Simulation summary

With r²SCAN, we obtain for Al12 Au7 Ba2 [P-6, hexagonal] an average Bader volume of Ba of 24.3 Å³, an average Bader volume of Au of 34.2 Å³ and an average Bader volume of Al of 9.6 Å³. Calculations on Sc2Cr2Ge2C [C2/m] with r²SCAN yield an average Bader volume of Sc of 11.1 Å³, an average Bader volume of Cr of 12.1 Å³, an average Bader volume of Ge of 22.8 Å³ and an average Bader volume of C of 15.0 Å³. With r²SCAN, we obtain for O4 Rb3 Ta1 [Pnma, orthorhombic] an average Bader volume of Rb of 26.9 Å³, an average Bader volume of Ta of 12.3 Å³ and an average Bader volume of O of 20.2 Å³. Calculations on La1 S8 Zr4 [R-3m, rhombohedral] with r²SCAN yield an average Bader volume of La of 21.9 Å³, an average Bader volume of Zr of 12.9 Å³ and an average Bader volume of S of 29.8 Å³. With r²SCAN, we obtain for Rh2 Zn13 [P-1, triclinic] an average Bader volume of Rh of 17.6 Å³ and an average Bader volume of Zn of 13.6 Å³. With r²SCAN+U+rVV10, we obtain for CrBr2·2H2O [C2/m, monoclinic] an average Bader volume of Cr of 11.5 Å³, an average Bader volume of O of 17.5 Å³, an average Bader volume of H of 2.1 Å³ and an average Bader volume of Br of 35.3 Å³. With r²SCAN, we obtain for Cr1 Ir2 Mn1 [P4/mmm, tetragonal] an average Bader volume of Cr of 9.4 Å³, an average Bader volume of Mn of 9.7 Å³ and an average Bader volume of Ir of 17.6 Å³. Calculations on C3 Gd2 Re2 [C2/m, monoclinic] with r²SCAN yield an average Bader volume of Gd of 16.0 Å³, an average Bader volume of Re of 17.4 Å³ and an average Bader volume of C of 11.6 Å³. With r²SCAN+U, we obtain for Mg1 O12 Si4 Ti2 [P1, triclinic] an average Bader volume of Mg of 5.2 Å³, an average Bader volume of Ti of 8.2 Å³, an average Bader volume of Si of 2.8 Å³ and an average Bader volume of O of 15.2 Å³. With r²SCAN, we obtain for As1 F12 Rb6 [R-3, rhombohedral] an average Bader volume of Rb of 26.3 Å³, an average Bader volume of As of 5.0 Å³ and an average Bader volume of F of 17.2 Å³. With r²SCAN, we obtain for Pt2 Ti3 V3 [Pmm2, orthorhombic] an average Bader volume of Ti of 10.6 Å³, an average Bader volume of V of 12.2 Å³ and an average Bader volume of Pt of 24.8 Å³. With r²SCAN, we obtain for Pt2 Rh1 V1 [Ama2, orthorhombic] an average Bader volume of V of 9.0 Å³, an average Bader volume of Rh of 14.7 Å³ and an average Bader volume of Pt of 16.7 Å³. Calculations on Ca1 Ce1 Na2 Te4 [P2/m, monoclinic] with r²SCAN+rVV10 yield an average Bader volume of Na of 10.2 Å³, an average Bader volume of Ca of 14.7 Å³, an average Bader volume of Ce of 21.3 Å³ and an average Bader volume of Te of 50.0 Å³. Calculations on C8H20Cl4MoO2 [P21/c, monoclinic] with r²SCAN+rVV10 yield an average Bader volume of Mo of 11.7 Å³, an average Bader volume of H of 6.2 Å³, an average Bader volume of C of 8.8 Å³, an average Bader volume of O of 10.6 Å³ and an average Bader volume of Cl of 30.7 Å³. With r²SCAN+rVV10, we obtain for C14H13IN2O5 [Cc, monoclinic] an average Bader volume of C of 9.1 Å³, an average Bader volume of H of 6.4 Å³, an average Bader volume of O of 14.9 Å³, an average Bader volume of N of 11.8 Å³ and an average Bader volume of I of 39.8 Å³. With r²SCAN+rVV10, we obtain for Na1 Np1 Rb2 S4 [P2/m, monoclinic] an average Bader volume of Rb of 27.7 Å³, an average Bader volume of Na of 9.2 Å³, an average Bader volume of Np of 18.7 Å³ and an average Bader volume of S of 33.5 Å³. With r²SCAN+U, we obtain for Ce1 K2 O15 Ta5 [P4/mbm, tetragonal] an average Bader volume of K of 18.7 Å³, an average Bader volume of Ce of 16.4 Å³, an average Bader volume of Ta of 9.0 Å³ and an average Bader volume of O of 14.1 Å³. Calculations on Cu1 Ga2 La1 Pd2 [Cmmm, orthorhombic] with r²SCAN yield an average Bader volume of La of 22.0 Å³, an average Bader volume of Pd of 20.3 Å³, an average Bader volume of Cu of 14.7 Å³ and an average Bader volume of Ga of 14.7 Å³. Calculations on As1 Ge2 S3 Y6 [C2/m, monoclinic] with r²SCAN yield an average Bader volume of Y of 15.7 Å³, an average Bader volume of Ge of 33.3 Å³, an average Bader volume of As of 32.5 Å³ and an average Bader volume of S of 29.3 Å³. Calculations on ordered Hf0.5Zr0.5S2 [C2/m, monoclinic] with r²SCAN+rVV10 yield an average Bader volume of Hf of 12.1 Å³, an average Bader volume of Zr of 12.2 Å³ and an average Bader volume of S of 28.7 Å³. With r²SCAN, we obtain for Mg3Ir2Ga9 [Immm] an average Bader volume of Mg of 6.5 Å³, an average Bader volume of Ir of 23.2 Å³ and an average Bader volume of Ga of 18.6 Å³. Calculations on O8 Sr6 Zr1 [Fm-3m, cubic] with r²SCAN yield an average Bader volume of Sr of 17.5 Å³, an average Bader volume of Zr of 10.3 Å³ and an average Bader volume of O of 17.8 Å³. Calculations on Br2 Cs2 F2 Pb1 [I4/mmm, tetragonal] with r²SCAN+rVV10 yield an average Bader volume of Cs of 35.9 Å³, an average Bader volume of Pb of 22.3 Å³, an average Bader volume of Br of 42.6 Å³ and an average Bader volume of F of 16.8 Å³. Calculations on Sc2AgGa2 [P4/mbm] with r²SCAN yield an average Bader volume of Sc of 12.4 Å³, an average Bader volume of Ag of 25.0 Å³ and an average Bader volume of Ga of 22.3 Å³. With r²SCAN, we obtain for Fe6 Ga1 Sc12 [Im-3, cubic] an average Bader volume of Sc of 14.5 Å³, an average Bader volume of Fe of 25.7 Å³ and an average Bader volume of Ga of 38.1 Å³. Calculations on K1 Ni1 Pu2 S4 [Cmcm, orthorhombic] with r²SCAN yield an average Bader volume of K of 20.8 Å³, an average Bader volume of Ni of 13.3 Å³, an average Bader volume of Pu of 20.2 Å³ and an average Bader volume of S of 28.3 Å³. With r²SCAN+U, we obtain for Na2 Ni1 O2 [Cmc21, orthorhombic] an average Bader volume of Na of 8.2 Å³, an average Bader volume of Ni of 13.1 Å³ and an average Bader volume of O of 14.3 Å³. With r²SCAN, we obtain for Li3 Pd1 Pu2 Se6 [C2/m, monoclinic] an average Bader volume of Li of 4.0 Å³, an average Bader volume of Pd of 17.1 Å³, an average Bader volume of Pu of 21.0 Å³ and an average Bader volume of Se of 32.9 Å³. Calculations on La1 Mg6 Y1 [P-6m2, hexagonal] with r²SCAN yield an average Bader volume of La of 31.4 Å³, an average Bader volume of Y of 23.4 Å³ and an average Bader volume of Mg of 25.9 Å³. Calculations on Ce1 O5 Rb1 V1 [C2/c, monoclinic] with r²SCAN yield an average Bader volume of Rb of 25.4 Å³, an average Bader volume of Ce of 16.4 Å³, an average Bader volume of V of 7.8 Å³ and an average Bader volume of O of 17.8 Å³. Calculations on Cs1 F9 Hg3 [P6/mmm, hexagonal] with r²SCAN yield an average Bader volume of Cs of 41.8 Å³, an average Bader volume of Hg of 16.6 Å³ and an average Bader volume of F of 16.7 Å³. Calculations on Hf4Ni3Pt [Pmm2] with r²SCAN yield an average Bader volume of Hf of 14.1 Å³, an average Bader volume of Ni of 18.0 Å³ and an average Bader volume of Pt of 23.6 Å³.